* LuYO2F2 in R3m, (11-20) surface: r2SCAN specific surface energy 1.27 J/m2
* monoclinic BaMo3O10 in No. 14, tantalum-for-molybdenum substitution (Ta(Mo)): the study of a defect (r2SCAN, against HSE06's band edges) defect formation energy for a midgap Fermi level, minimized over the allowed atomic chemical potentials 2.07 eV
* orthorhombic Al5Fe6Mn in No. 65: r2SCAN γ (most stable face and termination) 1.49 J/m2, WF of the most easily formed facet in its most stable termination 4.12 eV
* MnTaO4 in I41md: r2SCAN crystal density 7.45 g/cm3, energy above the convex hull of competing phases 7 meV atom⁻¹, crystal binding energy relative to isolated atoms 6.43 eV/atom